Computed values

According to r2SCAN, orthorhombic Au$_3$Ag [Pmm2] (remark: doubtful) has a DOS within ~0.2 eV of E$_F$ of 0.298 states/eV per atom.
At the PBEsol level, orthorhombic BaSrZr$_2$O$_6$ [Amm2] (+2% equibiaxial strain in (100), other strain components zero) (remark: doubtful: the result may have an error that comes from the set-up or the analysis) shows a hole effective mass m$_h$* harmonically averaged over directions of 1.437 m0.